CsZnSb (space group #187) by r2SCAN+rVV10 => crystallographic density Dx 4.98 g cm⁻³, energy above the convex hull of competing phases -82 meV per atom, E_coh per atom 2.26 eV/atom
B2O3 (space group #5) by r2SCAN+rVV10 => crystallographic density Dx 1.70 g cm⁻³, energy above the convex hull of competing phases 60 meV per atom, E_coh per atom 6.75 eV/atom; vs experiment: B2O3 (amorphous): density 1.81 g/cm³ (298 K); B2O3 (hexagonal, P3121): cohesive energy 6.4718 eV per atom (0 K)
alpha-NaFeO2-type SrHfN2 by DFT-r2SCAN => crystallographic density Dx 8.56 g cm⁻³, energy above the convex hull of competing phases 17 meV per atom, E_coh per atom 6.03 eV/atom
IrTeI (space group P21/m) by optB88-vdW => crystallographic density Dx 8.70 g cm⁻³
NaSrPt (space group Pnma) by DFT-PBEsol => crystallographic density Dx 6.74 g cm⁻³, DOS at EF 0.34 per eV per atom
cubic Ag2O (space group #224) by DFT-r2SCAN => crystallographic density Dx 7.15 g cm⁻³, energy above the convex hull of competing phases -10 meV per atom, E_coh per atom 3.01 eV/atom; vs experiment: density 7.22 g/cm³ (cubic, 298 K), cohesive energy 849.32 kJ/mol (298 K)
α-GaF3 by DFT-r2SCAN => crystallographic density Dx 4.56 g cm⁻³, energy above the convex hull of competing phases -1028 meV per atom, E_coh per atom 4.27 eV/atom; vs experiment: density 4.47 g/cm³ (trigonal, heated in F2 at 630 C), cohesive energy 4.35 eV per atom (heats of formation)
Na2Tl2OBr2 (space group I4/mmm) by rev-vdW-DF2 => crystallographic density Dx 5.59 g cm⁻³, energy above the convex hull of competing phases 54 meV per atom
TiNiBe4 (space group #187) by DFT-r2SCAN => crystallographic density Dx 3.99 g cm⁻³, energy above the convex hull of competing phases 37 meV per atom, E_coh per atom 4.40 eV/atom, DOS at EF 0.37 per eV per atom
PbBeO2 (space group #20) by DFT-r2SCAN => crystallographic density Dx 7.26 g cm⁻³, energy above the convex hull of competing phases 255 meV per atom
Sb2Te2Se (space group #160) by HSE06+D3 => crystallographic density Dx 6.61 g cm⁻³
BaAg3CuS3 (space group Cmcm) by DFT-r2SCAN => crystallographic density Dx 6.00 g cm⁻³, energy above the convex hull of competing phases -12 meV per atom, E_coh per atom 3.67 eV/atom